DFT results

crystal & space group & case & theory & remark & result \\
\hline
Ni$_5$Pt$_7$ & #10 & neutral vacancy on the nickel sublattice (next to 6 Ni and 6 Pt), 24-atom cell & r²SCAN & - & average DOS within approximately ±0.4 eV of the Fermi level 1.036 states/eV per atom; spin polarization ratio near the Fermi energy -45.03 %; total spin magnetic moment of the cell 12.95 Bohr magnetons; largest on-site spin moment 1.022 Bohr magnetons \\
AlRbS$_2$(110) & #40 & 10.5 Å film & HSE & - & theoretical minimum direct band gap 3.614 eV \\
Ta2Mo2Si2BC5 & P3m1 & far pair & HSE12s & doubtful: it includes the strain energy of another functional's geometry & pair association energy (negative favors association) 0.504 eV \\
ordered K$_{0.25}$Na$_{0.75}$HS & #1 & - & GW (G0W0 from HSE06) & - & photon energy at which the absorption coefficient reaches 10 μm⁻¹ 6.794 eV; reflectivity at 589 nm 4.853 %; real refractive index (589 nm) 1.565; extinction coefficient κ (λ = 589 nm) 0.000; real refractive index (193 nm) 1.854; extinction coefficient κ (λ = 193 nm) 0.135 \\
Pd$_3$Te$_4$ & #12 & - & HISS & - & average DOS within approximately ±0.4 eV of the Fermi level 0.376 states/eV per atom \\
AlTa$_2$ & - & (101) slab, about 10 Å thick, with Ga for the outermost Al & HSE & - & average DOS within approximately ±0.2 eV of the Fermi level 0.589 states/eV per atom \\
Sn$_2$InNi$_8$(001) & #71 & 10.9 Å film & HISS & - & average DOS within approximately ±0.2 eV of the Fermi level 0.514 states/eV per atom \\
CoCdO$_2$ & #123 & - & GGA-PBEsol & - & magnetic moment 0.75 μ_B/atom \\
Cu$_2$PdPt & - & (110) slab, about 8 Å thick, with Ag for the outermost Cu & HSEsol & - & average DOS within approximately ±0.2 eV of the Fermi level 0.550 states/eV per atom \\
ordered ZnS$_{0.2}$Se$_{0.4}$Te$_{0.4}$(100) & #119 & 6.1 Å film & HISS+SOC & - & theoretical bandgap 2.58 eV \\
Te$_3$SeO$_8$ & #5 & - & HSE & - & theoretical bandgap 4.05 eV \\
SnSc$_3$N$_2$ & #194 & neutral tin self-interstitial, 36-atom cell & r²SCAN-L & - & average DOS within approximately ±0.4 eV of the Fermi level 0.281 states/eV per atom \\
Ni$_7$Mo & #225 & - & r²SCAN+rVV10 & - & average DOS within approximately ±0.4 eV of the Fermi level 1.145 states/eV per atom; spin polarization ratio near the Fermi energy -30.37 %; largest on-site spin moment 0.925 Bohr magnetons \\
AlZn$_2$BaGe & #107 & neutral vacancy on the germanium sublattice, 25-atom cell, from the pure elements & BEEF-vdW & doubtful: it includes the strain energy of another functional's geometry & E$_{form}$ 1.77 eV \\
C15b Ni$_4$YMg & - & neutral antisite nickel on the yttrium sublattice, 24-atom cell, from the pure elements & r²SCAN & - & E$_{form}$ 2.69 eV \\
Mo$_2$NbS$_2$Se$_4$ & #8 & isolated sheet, 1 layer & rVV10 & - & formation energy from the elements -0.68 eV per atom \\